Computed values

When HfN4Zr3 (P-6m2) is calculated with SCAN (remark: doubtful: the k-mesh, or the interpolation on it, may be too coarse), the density of states within about 0.2 eV of the Fermi energy is 0.260 states/eV per atom.

When dicobalt arsenide (P4/nmm) is calculated with r²SCAN+rVV10, the density of states within about 0.2 eV of the Fermi energy is 0.639 states/eV per atom, the degree of spin polarisation around EF is -45.44 % and the largest single-site spin moment (m_max) is 1.541 μB.

We ran WC on Y3PbC (Pm-3m) and found that its density of states within about 0.2 eV of the Fermi energy is 0.465 states/eV per atom.

We ran LDA on Hf2S5TeZr (P3m1) (+2.4% biaxial strain in the (0001) plane, other dimensions held) (remark: doubtful) and found that its density of states within about 0.2 eV of the Fermi energy is 0.129 states/eV per atom.

When CoIr (R-3m) is calculated with vdW-DF-cx (remark: not the ground state), the density of states within about 0.2 eV of the Fermi energy is 1.385 states/eV per atom, the average band velocity magnitude at EF is 4.024 10⁵ m/s, the degree of spin polarisation around EF is -4.10 % and the largest single-site spin moment (m_max) is 1.201 μB.

When La2ScTa (Pmm2) is calculated with PBE+rVV10L, the density of states within about 0.2 eV of the Fermi energy is 1.248 states/eV per atom and the average band velocity magnitude at EF is 2.523 10⁵ m/s.

When C2Mn5ScSn2 (I4/mmm) (-0.75% biaxial strain in the (110) plane) is calculated with PBE (remark: doubtful), the density of states within about 0.2 eV of the Fermi energy is 0.778 states/eV per atom.

When aluminium (Fm-3m) is calculated with PBEsol, the density of states within about 0.2 eV of the Fermi energy is 0.384 states/eV per atom and the average band velocity magnitude at EF is 14.90 10⁵ m/s.

When Mg2ScTa (Pmm2) (+1% biaxial strain in the (001) plane) is calculated with vdW-DF2, the density of states within about 0.2 eV of the Fermi energy is 0.901 states/eV per atom.

We ran TPSS on Ge2IrPt (Pmn21) (at 6 GPa) and found that its density of states within about 0.2 eV of the Fermi energy is 0.141 states/eV per atom.

When MgSb2Sn (R3m) is calculated with PBEsol (remark: doubtful), the density of states within about 0.2 eV of the Fermi energy is 0.163 states/eV per atom.

When Co2ZrSi2 (I4/mmm) (+3% uniaxial strain along [001]) is calculated with r2SCAN, the density of states within about 0.2 eV of the Fermi energy is 0.420 states/eV per atom.

We ran PBE on CoNiSi4 (R-3m) and found that its density of states within about 0.2 eV of the Fermi energy is 0.197 states/eV per atom.

When CuNiSn (I4/mmm) (on the lattice of CuAuSn) is calculated with PBE, the density of states within about 0.2 eV of the Fermi energy is 0.727 states/eV per atom, the orientationally averaged unscreened plasma frequency is 5.261 eV, the intraband plasma energy for polarisation parallel to the basal plane is 5.281 eV, the c-axis unscreened plasma energy is 5.219 eV, the mean ρ0 × λ over crystal directions is 9.478 10⁻¹⁶ Ω m² and the ρλ perpendicular to the c-axis is 9.450 10⁻¹⁶ Ω m².

When Ge3Sn (P-4m2) is calculated with PBE, the density of states within about 0.2 eV of the Fermi energy is 0.067 states/eV per atom.

When Fe2RuPd (P4/mmm) is calculated with PBE (remark: not the ground state), the density of states within about 0.2 eV of the Fermi energy is 1.091 states/eV per atom, the average band velocity magnitude at EF is 2.960 10⁵ m/s, the degree of spin polarisation around EF is 0.97 % and the largest single-site spin moment (m_max) is 2.446 μB.

We ran PBEsol on Pt2Mo-type Ni2V and found that its density of states within about 0.2 eV of the Fermi energy is 0.852 states/eV per atom and its average band velocity magnitude at EF is 3.502 10⁵ m/s.

We ran LDA on Cd2La (P6/mmm) and found that its density of states within about 0.2 eV of the Fermi energy is 0.647 states/eV per atom and its average band velocity magnitude at EF is 5.144 10⁵ m/s.

When NTiW (Pmn21) (on the lattice of ZrTiN) is calculated with LDA, the density of states within about 0.2 eV of the Fermi energy is 0.664 states/eV per atom.

When α-Sr2VO4 (I4/mmm) (+0.75% biaxial strain in the (110) plane) is calculated with r2SCAN, the density of states within about 0.2 eV of the Fermi energy is 0.278 states/eV per atom, the degree of spin polarisation around EF is 97.83 %, the largest single-site spin moment (m_max) is 1.002 μB, the strain-induced change in total energy is 1.142 meV atom⁻¹ and the average in-plane stress (σxx + σyy)/2 (tensile > 0) is 2.072 GPa.

When Si6Ta2W (C222) is calculated with PBEsol, the density of states within about 0.2 eV of the Fermi energy is 0.298 states/eV per atom.

We ran LDA on Al2Nb3W3 (Pmm2) and found that its density of states within about 0.2 eV of the Fermi energy is 0.863 states/eV per atom.

We ran PBEsol on SnSi7 (P3m1) (+2% biaxial strain in the (0001) plane, other dimensions held) and found that its density of states within about 0.2 eV of the Fermi energy is 0.087 states/eV per atom, its strain-induced change in total energy is 10.77 meV atom⁻¹ and its average in-plane stress (σxx + σyy)/2 (tensile > 0) is 3.799 GPa.

When L21 Au2InLu (+3% biaxial strain in the (001) plane) is calculated with LDA+SOC, the density of states within about 0.2 eV of the Fermi energy is 0.392 states/eV per atom and the average band velocity magnitude at EF is 8.423 10⁵ m/s.